Relaxed structures from a DFT study of these cases:
- an O vacancy with added H near the interface of amorphous HfO2 on amorphous Al2O3
- an O vacancy near the interface of amorphous HfO2 on amorphous Al2O3

They can include metastable forms and reference structures, such as a clean host or a free molecule. Learned potentials proposed many of the starting structures, and made any amorphous part.

A periodic cell (Al52HHf40O157, charge +1), relaxed in r2SCAN:
250
Lattice="11 0 0 0 11 0 0 0 23.3476" pbc="T T T"
O 0.722 4.508 0.141
Hf 0.041 6.538 0.225
Hf 1.13 9.461 0.33
Hf 4.64 2.221 0.436
O 2.327 0.133 0.532
O 9.601 3.087 0.518
O 3.876 5.384 0.523
O 6.975 7.191 0.526
Hf 8.11 1.801 0.801
O 9.897 8.124 1.046
Hf 7.97 8.838 1.017
Hf 4.418 9.995 1.058
O 8.499 10.908 1.36
O 1.387 7.631 1.477
O 4.333 7.759 1.457
O 0.841 1.915 1.633
O 7.462 4.958 1.592
O 6.247 9.751 1.734
Hf 5.415 5.75 1.922
O 4.362 1.015 1.997
O 5.008 3.637 2.012
Hf 10.976 3.761 2.117
O 10.207 5.736 2.105
O 0.592 9.935 2.26
O 6.971 1.642 2.608
Hf 2.023 0.579 2.722
O 3.19 9.82 2.677
O 1.639 4.298 2.951
Hf 10.687 8.127 2.972
O 8.48 8.952 3.072
Hf 2.967 7.864 3.24
O 6.706 6.698 3.347
Hf 7.402 10.741 3.273
Hf 8.37 5.353 3.365
O 3.935 6.102 3.35
O 9.504 3.542 3.541
Hf 5.148 2.376 3.593
O 3.251 1.644 4.046
O 1.237 7.017 3.971
O 8.967 0.632 4.223
O 7.004 3.946 4.156
O 9.457 6.991 4.317
O 0.949 0.73 4.411
Hf 2.642 4.913 4.485
O 6.141 9.668 4.474
O 4.45 3.978 4.693
Hf 7.534 7.955 4.837
O 0.009 8.999 4.848
Hf 8.359 2.459 4.932
O 3.541 8.337 5.079
O 6.364 1.637 5.216
O 1.795 3.384 5.547
Hf 10.396 10.802 5.484
O 7.606 5.998 5.643
O 8.627 9.5 5.68
Hf 2.309 1.394 5.896
Hf 6.023 4.621 5.921
Hf 0.072 7.14 5.895
O 1.837 5.932 6.141
Hf 4.811 9.448 6.096
O 4.111 0.399 6.205
O 10.03 1.941 6.174
O 10.344 5.204 6.176
O 7.816 3.515 6.592
H 4.334 5.973 6.602
O 6.523 8.328 6.598
O 1.274 10.858 6.701
O 4.89 3.314 7.124
Hf 0.804 4.135 7.149
Hf 5.709 1.418 7.339
Hf 8.617 5.3 7.436
O 1.13 8.139 7.361
O 7.768 0.844 7.516
Hf 7.81 9.746 7.502
O 9.912 10.521 7.539
O 9.5 7.249 7.594
O 1.641 2.326 7.8
Hf 2.805 7.006 7.791
O 5.827 10.385 7.843
O 6.528 5.28 7.871
O 3.806 8.771 7.893
Hf 9.542 1.643 8.139
O 10.067 3.749 8.3
Hf 0.723 9.933 8.389
O 1.519 5.461 8.486
O 4.013 1.018 8.786
Hf 5.175 4.249 8.931
O 6.199 2.425 9.105
O 4.176 6.055 9.322
O 8.407 9.248 9.346
O 0.032 0.788 9.399
O 8.632 5.578 9.467
Hf 4.345 10.069 9.457
Hf 2.298 1.801 9.676
O 3.263 3.668 9.656
O 2.214 10.449 9.71
Hf 9.512 7.439 9.769
O 0.089 8.712 9.928
O 8.972 2.213 10.01
O 2.344 7.414 9.988
O 5.824 8.536 10.036
Hf 2.185 5.311 10.375
O 0.874 3.727 10.505
Hf 9.653 4.085 10.502
O 5.863 10.968 10.595
O 10.687 6.072 10.944
Hf 4.557 7.281 10.938
Hf 5.641 1.905 10.973
O 5.626 4.046 10.953
Hf 7.331 9.629 11.053
Hf 10.226 0.9 11.337
O 3.73 1.626 11.313
O 3.689 9.093 11.301
Hf 1.586 8.972 11.414
O 8.493 7.874 11.453
O 1.321 1.461 11.624
O 8.284 0.326 11.768
O 8.292 4.48 12.004
O 3.275 5.989 12.025
O 6.205 6.572 12.042
O 10.226 2.776 12.144
Al 6.57 4.839 12.14
O 0.006 10.142 12.112
Al 0.935 3.199 12.233
Al 10.812 6.311 12.715
Al 2.77 1.235 12.777
O 6.513 2.098 12.771
O 1.172 7.499 12.827
O 0.766 4.833 13.042
Al 7.595 7.366 12.958
O 6.973 9.113 12.997
O 2.156 10.457 13.225
Al 8.143 1.334 13.36
O 2.283 2.933 13.391
O 9.149 6.338 13.537
Al 2.779 6.61 13.645
O 4.284 0.642 13.659
O 9.861 0.758 13.673
O 6.652 4.621 13.895
Al 0.362 10.68 13.883
Al 8.444 4.558 13.988
O 3.589 8.193 13.978
Al 5.66 1.527 14.242
O 8.668 2.821 14.303
Al 3.62 10.014 14.264
O 4.409 5.855 14.474
O 7.063 0.46 14.561
Al 1.57 4.112 14.683
O 6.801 7.326 14.728
Al 6.877 9.689 14.675
O 0.902 1.211 14.876
Al 10.26 2.137 14.907
Al 4.938 7.524 15.009
Al 5.416 4.603 15.139
O 1.977 5.858 15.092
O 10.849 9.647 15.217
O 10.861 3.853 15.301
O 5.209 9.494 15.28
O 5.245 2.798 15.408
O 8.26 9.173 15.647
O 8.453 5.217 15.793
O 3.091 10.807 15.782
Al 8.235 7.303 15.896
Al 2.209 1.345 16.05
O 2.413 3.203 16.004
O 10.007 7.084 16.208
O 9.688 1.226 16.319
Al 10.269 5.2 16.439
Al 9.346 10.425 16.36
Al 0.077 8.46 16.509
O 4.318 7.333 16.666
Al 2.296 6.27 16.832
O 5.858 4.89 16.884
Al 4.349 10.302 17.013
Al 5.523 2.393 17.18
O 1.643 7.932 17.172
O 5.332 0.712 17.342
Al 7.648 4.677 17.327
O 7.266 2.857 17.371
O 0.734 5.525 17.382
O 7.37 7.141 17.474
Al 8.547 1.673 17.555
O 10.36 9.693 17.637
O 8.037 10.998 17.6
O 2.469 1.545 17.76
Al 2.528 3.39 17.795
Al 5.624 7.606 17.802
O 9.584 4.381 17.928
O 3.188 5.177 17.924
O 5.528 9.323 18.013
O 2.973 10.075 18.223
O 4.396 3.15 18.402
Al 4.898 4.966 18.451
Al 2.124 8.667 18.71
Al 6.864 10.273 18.658
O 1.147 3.555 18.956
O 9.161 2.048 19.137
Al 0.137 5.065 19.052
O 7.613 5.126 19.076
O 5.318 6.575 19.164
Al 8.032 6.975 19.247
Al 10.672 10.371 19.245
Al 2.655 0.513 19.266
O 9.759 6.86 19.479
O 7.669 8.871 19.451
O 0.83 0.631 19.555
Al 8.8 3.828 19.579
O 0.674 8.989 19.684
O 3.031 7.909 19.995
O 6.68 0.428 20.074
O 1.103 6.22 20.071
Al 0.95 2.307 20.19
O 2.709 2.006 20.297
O 5.314 4.421 20.254
Al 3.937 3.217 20.409
O 9.424 10.772 20.398
Al 8.252 1.267 20.508
Al 0.006 7.559 20.458
O 10.231 4.231 20.55
O 3.714 10.646 20.579
O 7.799 3.015 20.828
Al 2.684 6.306 20.85
Al 5.769 6.067 20.936
O 7.285 6.99 20.958
Al 7.234 8.726 21.148
Al 5.256 0.289 21.246
O 2.962 4.536 21.193
Al 3.958 8.905 21.162
O 5.027 2.223 21.427
O 5.649 9.377 21.466
Al 6.357 3.449 21.632
O 4.382 6.95 21.709
O 0.422 2.405 21.903
O 0.117 8.078 22.17
Al 9.482 10.623 22.153
O 8.439 1.025 22.296
Al 10.334 3.862 22.344
O 6.432 5.057 22.34
O 8.352 9.281 22.394
O 2.023 6.396 22.582
O 9.421 5.523 22.747
O 3.141 8.9 22.863
O 0.044 10.926 22.856
O 5.076 0.335 23.027
Al 2.515 4.547 22.969
Al 1.273 1.524 23.257
O 6.564 2.698 23.307
O 2.773 2.77 23.269
Al 7.746 5.696 23.314
Al 3.533 7.094 23.331

A periodic cell (Al52HHf40O157, charge +2, net moment 1 μB), relaxed in r2SCAN:
250
Lattice="11 0 0 0 11 0 0 0 23.3476" pbc="T T T"
Al 3.301 7.154 0.016
O 0.74 4.504 0.141
Hf 0.049 6.543 0.224
Hf 1.193 9.483 0.335
Hf 4.686 2.308 0.449
O 9.661 3.072 0.506
O 3.754 5.446 0.533
O 2.424 0.152 0.56
O 7.095 7.252 0.646
Hf 8.157 1.835 0.811
Hf 4.506 9.992 0.967
Hf 8.062 8.933 1.088
O 1.737 7.589 1.178
O 10.051 8.218 1.152
O 4.408 7.832 1.332
O 8.579 10.977 1.502
O 7.486 4.975 1.578
O 0.963 1.905 1.683
Hf 5.371 5.832 1.813
O 6.307 9.821 1.8
O 4.4 1.177 2.032
O 5.064 3.777 1.988
O 10.189 5.635 2.03
Hf 0.023 3.728 2.102
O 0.918 9.809 2.379
O 7.065 1.772 2.664
O 3.472 9.941 2.692
Hf 2.349 0.713 2.759
O 1.649 4.345 2.958
Hf 2.901 8.006 3.065
Hf 10.687 8.27 3.127
O 8.436 9.009 3.171
Hf 8.44 5.259 3.307
O 3.905 6.278 3.312
Hf 7.372 10.876 3.352
O 9.51 3.463 3.522
O 6.604 6.443 3.502
Hf 5.267 2.647 3.675
O 1.206 7.096 3.692
O 3.465 1.838 4.154
O 9.421 6.95 4.192
O 7.042 3.979 4.359
O 8.94 0.53 4.506
O 1.256 0.84 4.458
Hf 2.521 5.149 4.461
O 4.446 4.258 4.669
Hf 7.459 7.928 4.727
O 6.34 9.723 4.725
Hf 8.361 2.486 5.039
O 3.197 8.468 4.996
O 10.781 9.12 4.96
O 6.417 1.572 5.191
Hf 10.747 0.075 5.468
O 1.886 3.53 5.551
Hf 5.792 5.509 5.574
O 7.779 6.019 5.745
O 5.711 7.517 5.838
O 1.421 6.082 6.037
Hf 4.644 9.274 6
O 4.156 0.254 6.104
Hf 2.607 1.627 6.083
O 10.101 5.113 6.145
Hf 10.504 7.193 6.087
O 10.268 2.064 6.17
O 8.566 8.595 6.233
H 3.837 5.882 6.537
O 1.417 0.006 6.839
O 8.095 3.181 6.899
O 4.336 2.839 7.043
Hf 0.657 4.127 7.019
Hf 5.636 1.242 7.202
O 0.876 8.227 7.326
O 9.906 10.619 7.405
O 7.719 0.812 7.537
O 6.229 5.051 7.511
Hf 8.433 5.101 7.493
Hf 2.484 7.015 7.626
Hf 7.936 9.823 7.615
O 5.883 10.089 7.688
O 1.606 2.425 7.836
O 3.694 8.677 7.83
O 9.575 6.929 7.866
Hf 9.427 1.791 8.068
O 10.065 3.806 8.411
O 1.501 5.364 8.389
Hf 0.668 9.987 8.378
O 3.901 0.785 8.697
Hf 4.887 4.039 8.657
O 6.018 2.381 8.939
O 3.995 6.026 9.276
O 0.001 0.801 9.376
O 8.48 9.257 9.403
Hf 4.318 9.901 9.403
Hf 2.229 1.678 9.633
O 8.371 5.473 9.551
O 3.172 3.575 9.687
O 1.962 7.416 9.834
O 2.151 10.354 9.772
Hf 9.426 7.287 9.878
O 8.88 2.166 9.998
O 5.879 8.436 9.999
O 0.067 8.601 9.958
Hf 2.11 5.237 10.303
O 0.806 3.718 10.523
Hf 9.587 4.026 10.527
O 5.852 10.921 10.463
O 5.602 4.031 10.786
Hf 5.62 1.882 10.88
Hf 4.712 7.07 10.881
O 10.592 6.001 10.974
O 3.66 8.81 11.135
Hf 7.296 9.609 11.091
O 3.729 1.55 11.247
Hf 10.187 0.865 11.309
Hf 1.548 8.954 11.442
O 8.432 7.863 11.517
O 1.3 1.429 11.597
O 8.241 0.297 11.775
O 3.195 6.039 11.917
O 8.273 4.392 12.049
O 6.241 6.452 12.046
O 10.193 2.714 12.128
Al 6.548 4.687 12.092
O 10.971 10.119 12.096
Al 0.906 3.161 12.228
Al 2.764 1.215 12.733
O 6.467 2.113 12.7
Al 10.776 6.258 12.754
O 1.119 7.463 12.818
O 0.731 4.787 13.047
Al 7.551 7.31 13.007
O 6.867 9.075 13.002
O 2.147 10.42 13.175
Al 8.122 1.335 13.347
O 2.276 2.904 13.36
O 9.116 6.294 13.544
O 4.264 0.625 13.626
Al 2.764 6.607 13.606
O 9.832 0.732 13.67
O 6.609 4.573 13.876
Al 0.335 10.67 13.884
Al 8.398 4.529 14.005
O 3.564 8.194 13.957
Al 5.62 1.55 14.198
O 8.639 2.793 14.31
Al 3.601 10.006 14.263
O 4.392 5.859 14.418
O 7.014 0.472 14.516
Al 1.551 4.095 14.674
O 6.781 7.283 14.741
Al 6.841 9.708 14.671
O 0.885 1.192 14.865
Al 10.235 2.113 14.915
Al 4.913 7.523 14.999
Al 5.388 4.608 15.13
O 1.975 5.845 15.058
O 10.833 9.624 15.207
O 10.841 3.825 15.295
O 5.184 9.482 15.281
O 5.211 2.799 15.391
O 8.231 9.176 15.623
O 8.436 5.194 15.799
O 3.075 10.806 15.764
Al 8.21 7.306 15.92
Al 2.199 1.341 16.042
O 2.403 3.194 15.986
O 9.984 7.073 16.208
O 9.666 1.205 16.326
Al 10.256 5.183 16.43
Al 9.326 10.407 16.369
Al 0.066 8.444 16.505
O 4.31 7.317 16.656
Al 2.3 6.26 16.807
O 5.854 4.89 16.874
Al 4.338 10.308 17.008
Al 5.515 2.393 17.164
O 1.635 7.917 17.151
O 5.319 0.717 17.326
Al 7.641 4.655 17.33
O 0.746 5.491 17.335
O 7.257 2.846 17.351
O 7.353 7.169 17.494
Al 8.524 1.653 17.567
O 10.357 9.683 17.635
O 8.023 10.973 17.616
O 2.503 1.547 17.746
Al 2.548 3.388 17.781
Al 5.604 7.616 17.808
O 9.602 4.379 17.936
O 3.206 5.172 17.901
O 5.516 9.333 18.017
O 2.957 10.072 18.2
O 4.422 3.16 18.42
Al 4.917 4.976 18.458
Al 2.117 8.657 18.689
Al 6.855 10.263 18.694
O 1.18 3.535 18.948
Al 0.173 5.033 19.014
O 9.124 2.059 19.144
O 7.619 5.123 19.07
O 5.325 6.585 19.18
Al 10.696 10.375 19.238
Al 2.69 0.507 19.254
Al 7.995 6.979 19.281
O 0.859 0.634 19.548
O 9.713 6.903 19.514
O 7.62 8.867 19.517
Al 8.824 3.846 19.592
O 0.687 8.992 19.685
O 3.067 7.917 19.943
O 1.115 6.257 19.952
O 6.701 0.438 20.101
Al 1.004 2.301 20.2
O 2.758 1.989 20.297
O 5.365 4.439 20.278
Al 3.984 3.211 20.389
O 9.452 10.784 20.398
Al 8.265 1.284 20.543
O 10.279 4.237 20.54
Al 0.003 7.559 20.451
O 3.789 10.644 20.543
Al 2.687 6.308 20.772
O 7.862 3.058 20.9
Al 5.715 6.098 20.991
O 7.264 6.981 21.03
O 2.988 4.532 21.125
Al 3.981 8.893 21.145
Al 7.24 8.727 21.226
Al 5.284 0.321 21.269
O 5.074 2.254 21.436
O 5.659 9.385 21.589
Al 6.388 3.501 21.654
O 4.319 6.975 21.728
O 0.473 2.404 21.911
Al 9.547 10.626 22.14
O 0.076 8.091 22.172
O 8.468 1.002 22.328
Al 10.369 3.865 22.331
O 6.363 5.107 22.439
O 1.933 6.343 22.426
O 8.395 9.303 22.45
O 9.438 5.541 22.723
O 3.102 8.967 22.783
Al 2.501 4.56 22.896
O 0.08 10.953 22.908
O 5.162 0.417 23.055
O 2.813 2.797 23.246
Al 1.342 1.537 23.283
O 6.619 2.74 23.325
Al 7.77 5.744 23.312

A periodic cell (Al52HHf40O157, charge +3), relaxed in r2SCAN:
250
Lattice="11 0 0 0 11 0 0 0 23.3476" pbc="T T T"
O 0.737 4.5 0.095
Hf 0.058 6.531 0.212
Hf 4.679 2.305 0.433
Hf 1.181 9.482 0.36
O 2.416 0.145 0.518
O 9.666 3.088 0.509
O 3.828 5.412 0.507
O 7.042 7.241 0.634
Hf 8.155 1.837 0.783
Hf 4.498 9.991 0.924
Hf 8.044 8.926 1.085
O 9.966 8.13 1.189
O 4.409 7.801 1.329
O 7.574 4.993 1.538
O 1.509 7.591 1.454
O 8.555 10.974 1.468
O 0.916 1.85 1.639
Hf 5.476 5.791 1.751
O 6.275 9.828 1.779
O 4.384 1.16 2.021
O 5.122 3.754 1.968
Hf 0.039 3.688 2.058
O 10.33 5.663 2.092
O 0.831 9.846 2.373
O 7.085 1.784 2.642
O 3.401 9.9 2.597
Hf 2.303 0.683 2.713
O 1.807 4.198 2.725
Hf 10.886 8.036 3.039
Hf 3.006 7.945 3.086
O 8.354 9.036 3.144
Hf 8.487 5.271 3.293
O 4.042 6.246 3.288
Hf 7.382 10.881 3.32
O 9.575 3.491 3.549
O 6.639 6.422 3.466
Hf 5.272 2.582 3.636
O 1.427 6.839 3.96
O 3.417 1.849 4.113
O 9.425 6.997 4.123
Hf 2.616 5.031 4.229
O 7.099 4.006 4.33
O 1.21 0.893 4.427
O 8.939 0.551 4.504
O 4.515 4.191 4.613
Hf 7.39 7.964 4.628
O 6.28 9.758 4.673
O 10.841 9.069 4.842
O 3.234 8.61 4.924
Hf 8.355 2.499 5.025
O 6.408 1.608 5.183
Hf 10.736 0.013 5.41
O 1.851 3.675 5.545
Hf 5.816 5.508 5.514
O 7.848 6.068 5.713
O 5.69 7.522 5.786
Hf 2.556 1.593 6.01
Hf 4.666 9.325 5.988
O 4.127 0.308 6.107
Hf 10.209 7.433 6.116
O 8.516 8.726 6.086
O 10.324 2.097 6.22
O 10.37 5.407 6.272
O 3.538 5.862 6.341
H 3.362 4.948 6.634
O 1.391 10.955 6.763
O 8.144 3.247 6.854
O 4.381 2.928 7.062
Hf 0.565 3.944 7.065
Hf 5.609 1.296 7.221
O 0.841 8.108 7.248
O 9.886 10.581 7.344
O 7.709 0.826 7.496
O 6.264 5.077 7.453
Hf 8.423 5.17 7.519
Hf 7.902 9.835 7.619
O 5.882 10.12 7.667
O 1.653 2.356 7.805
Hf 2.51 7.139 7.818
O 3.706 8.754 7.825
O 9.266 7.164 7.889
Hf 9.383 1.78 8.091
O 1.597 5.296 8.16
O 10.009 3.826 8.426
Hf 0.615 10.003 8.383
O 3.939 0.811 8.697
Hf 4.99 4.064 8.715
O 6.078 2.371 8.967
O 10.949 0.794 9.331
O 4.157 5.969 9.28
O 8.411 9.39 9.44
Hf 4.31 9.934 9.443
O 8.341 5.494 9.537
Hf 2.283 1.672 9.631
O 3.216 3.556 9.63
O 2.132 10.382 9.721
O 2.08 7.303 9.774
Hf 9.39 7.397 9.913
O 10.977 8.721 9.905
O 8.867 2.19 10
O 5.826 8.472 10.015
Hf 2.189 5.247 10.198
O 0.799 3.83 10.505
O 5.824 10.948 10.474
Hf 9.558 4.083 10.551
O 5.619 4.014 10.816
Hf 5.639 1.898 10.923
Hf 4.638 7.117 10.901
O 10.487 6.068 10.996
Hf 7.25 9.66 11.127
O 3.602 8.881 11.159
Hf 10.165 0.889 11.31
O 3.733 1.561 11.251
Hf 1.484 8.942 11.388
O 1.295 1.476 11.544
O 8.364 7.908 11.525
O 8.207 0.344 11.793
O 3.161 5.983 11.909
O 10.194 2.747 12.098
O 8.243 4.427 12.063
Al 6.516 4.729 12.121
O 6.18 6.487 12.055
O 10.961 10.147 12.093
Al 0.9 3.222 12.198
Al 2.739 1.236 12.73
O 6.452 2.126 12.744
Al 10.736 6.285 12.765
O 1.098 7.477 12.787
Al 7.499 7.342 13.022
O 6.823 9.104 13.03
O 0.66 4.805 13.08
O 2.121 10.452 13.173
O 2.245 2.929 13.347
Al 8.105 1.353 13.378
O 4.243 0.641 13.628
O 9.067 6.34 13.559
Al 2.737 6.6 13.593
O 9.828 0.765 13.653
O 6.585 4.59 13.897
O 3.544 8.194 13.943
Al 0.326 10.688 13.881
Al 8.375 4.555 14.022
Al 5.598 1.552 14.226
O 8.638 2.821 14.311
Al 3.57 10.017 14.254
O 4.36 5.854 14.419
O 7 0.485 14.551
Al 1.519 4.111 14.676
Al 6.811 9.72 14.701
O 6.742 7.295 14.754
O 0.871 1.212 14.869
Al 10.229 2.133 14.921
Al 4.88 7.522 14.997
Al 5.356 4.608 15.144
O 1.945 5.864 15.06
O 10.813 9.638 15.199
O 10.829 3.833 15.335
O 5.148 9.493 15.294
O 5.193 2.797 15.421
O 8.212 9.176 15.629
O 8.421 5.211 15.808
O 3.06 10.823 15.766
Al 8.203 7.302 15.906
Al 2.186 1.359 16.039
O 2.393 3.214 15.982
O 9.979 7.082 16.202
O 9.642 1.208 16.314
Al 10.249 5.202 16.446
Al 9.31 10.41 16.365
Al 0.057 8.455 16.493
O 4.282 7.308 16.657
Al 2.294 6.28 16.806
O 5.833 4.905 16.882
Al 4.32 10.31 17.002
Al 5.502 2.389 17.19
O 1.625 7.936 17.152
Al 7.619 4.684 17.34
O 5.316 0.708 17.375
O 7.242 2.863 17.375
O 0.734 5.523 17.364
O 7.35 7.16 17.488
Al 8.509 1.66 17.561
O 10.344 9.684 17.628
O 8.01 10.979 17.619
O 2.487 1.563 17.745
Al 2.526 3.405 17.776
Al 5.597 7.609 17.79
O 9.584 4.404 17.949
O 3.183 5.186 17.916
O 5.491 9.321 18.005
O 2.948 10.081 18.208
O 4.397 3.168 18.426
Al 4.893 4.983 18.456
Al 2.102 8.67 18.691
Al 6.815 10.278 18.673
O 1.164 3.551 18.952
Al 0.154 5.049 19.031
O 9.128 2.057 19.136
O 7.601 5.14 19.091
Al 2.669 0.52 19.246
O 5.325 6.591 19.175
Al 10.678 10.376 19.225
Al 7.987 6.998 19.276
O 0.839 0.637 19.533
O 9.701 6.932 19.529
O 7.57 8.869 19.512
Al 8.804 3.844 19.581
O 0.674 9.001 19.694
O 1.073 6.245 20.041
O 3.035 7.916 19.959
O 6.683 0.434 20.105
Al 0.973 2.301 20.18
O 2.729 1.994 20.303
O 5.34 4.441 20.277
Al 3.95 3.223 20.389
O 9.434 10.77 20.387
Al 8.258 1.277 20.524
O 10.252 4.234 20.537
Al 10.983 7.584 20.473
O 3.763 10.65 20.556
Al 2.663 6.315 20.797
O 7.836 3.047 20.876
Al 5.741 6.09 20.953
O 7.279 6.988 21.057
Al 3.96 8.91 21.134
O 2.963 4.549 21.151
Al 7.217 8.742 21.224
Al 5.265 0.337 21.259
O 5.042 2.264 21.435
Al 6.37 3.496 21.637
O 5.631 9.386 21.615
O 4.354 6.972 21.693
O 0.444 2.386 21.894
Al 9.54 10.617 22.127
O 0.093 8.106 22.207
O 8.485 1.011 22.31
Al 10.367 3.857 22.309
O 6.365 5.102 22.429
O 8.387 9.299 22.443
O 1.99 6.398 22.526
O 9.453 5.55 22.723
O 3.092 8.912 22.817
Al 2.511 4.551 22.922
O 0.078 10.927 22.897
O 5.158 0.431 23.043
Al 1.328 1.516 23.24
Al 7.78 5.783 23.244
O 6.615 2.733 23.303
O 2.797 2.786 23.251
Al 3.474 7.112 23.29
